First-principles data

When the band of the Si-H stretch of SiH bonded to Ge and two Si (one mode per cell) at the reacting site before the step Cl* + H* → HCl(g) (at two bonded surface atoms (Si-Cl and Ge-H)) on Si(110) covered with hydrogen except at the reacting site (1.3 nm² supercell) is calculated with PBEsol (remark: not checked against measurements), the out-of-plane IR intensity per cell is 5.3 km/mol.

When the band of the rock of CH2 bonded to C and Si (the higher in wavenumber of 2 such; one mode per cell) at the reacting site after the step O-H* + Si(nPr)(OMe)3 → O-Si(nPr)(OMe)2* + MeOH on amorphous SiO2 with 4.1 OH per nm² (1.5 nm² cell) is calculated with rev-vdW-DF2 (remark: not checked against measurements; one small patch, and a learned potential made the glass; the product may have lower forms), the out-of-plane IR intensity per cell is 0.2 km/mol.